DFT results

Crystal & Space group & System & Method & Remark & Result \\
\hline
amorphous In-Ga oxide (In:Ga = 1:5) & - & O atom (bonded to 3 Ga at 1.82 to 1.94 Å), defect-free, quenched sample 4 & r2SCAN with semicore states & such values missed their lab check; a learned potential made the glass & C_Q(¹⁷O) 4.27 MHz \\
(110) face of bare molybdenum & - & ordered monolayer of the carboxylic acid C12H22O2 (R-COOH → RCOO* + ½ H2, R = undec-10-enyl), molecules packed at 4.77 per nm², 1 to a cell & optB88-vdW on rev-vdW-DF2 geometries & this kind of calculation missed its lab check; such changes were mostly too negative; noisy by about 0.05 eV; a carboxylate has bent over, and binds through its carbon too & work function change upon coating -0.47 eV \\
Ru2Al3 & I4/mmm & Os2Al3-type structure, in tension along [110], other stresses relaxed & DFT-r2SCAN & past the first instability in r2SCAN & transverse strain along [001] at 25% tensile strain -2.8 %; transverse strain along [001] at 27.5% tensile strain -2.9 %; transverse strain along [001] at 30% tensile strain -3.0 % \\
gas-phase dissociation Ti(vinyl)(NMe2)3 → Ti(NMe2)3 + C2H3 & - & - & B2GP-PLYP-D3(BJ)//ωB97X-D3(BJ) & not checked against measurements & BDE at 0 K 3.39 eV \\
amorphous In-Zn oxide (In:Zn = 1:2) & - & Zn atom (with a share of the trapped electrons; neighbours O at 1.87, 1.89 and 1.89 Å; nearest metal Zn at 2.91 Å; 2.4 Å from the defect) at an O vacancy (charge 0; the missing O was bonded to 2 In and 2 Zn; nearest metals In at 1.5 Å, Zn at 1.9 Å, Zn at 2.4 Å, In at 2.5 Å and Zn at 2.9 Å) & DFT-r2SCAN & such values missed their lab check; a learned potential made the glass; includes a lasting rearrangement of the glass & ⁶⁷Zn NQCC (C_Q) 51.4 MHz; EFG tensor asymmetry 0.16 \\
dissociation of adsorbed HfH(NH)Cl into adsorbed HfH(NH) and Cl on the Hf/N-terminated HfN(100) surface & - & - & r2SCAN+rVV10//rev-vdW-DF2 & the same calculation in rev-vdW-DF2 missed its lab check & activation energy (E$_{a}$) relative to the adsorbed reactant state 0.99 eV \\
an N dangling bond (backed by two Si and one Ga) with added F near the interface of Si3N4 on the polar faces of GaN & - & 1.3 Å into the amorphous Si3N4 from interface 1, the Ga face, (0001), of GaN against Si3N4 & HISS & one site in one model; the carrier is trapped on other atoms nearby; the site was built around H, so may be tight; a lower structure may be missing; the passivant also bonds to other atoms; not checked against measurements & energy released on binding a free F atom, with the defect in charge state 0 both before and after 1.74 eV \\
(101) face of alpha-cristobalite SiO$_{2}$ carrying 4.9 hydroxyls per square nanometre as single silanols & - & Si atom (in C5H14OSbSiTe; bonded to 3 C and Te) of the adsorbed product of the step O-Sb(OEt)2* + Te(SiMe3)2 → O-Sb(OEt)(Te(SiMe3))* + SiMe3(OEt) (earlier: Sb(OEt)3 binds at O-H and loses OEt as EtOH), at a coverage of 0.61/nm² & r2SCAN ΔSCF on r2SCAN+rVV10 geometries & not checked against measurements; the product may have lower forms & initial-state part of the Si 2p3/2 shift (relative to Si bonded to 3 C and Te in gaseous Te(SiMe3)2) 0.60 eV \\